formula; symmetry; functional; energy relative to the Ima2 ordering with 71% unlike pairs [meV atom⁻¹]
orthorhombic SnSSe; #49; PBEsol+D3(BJ); 1.525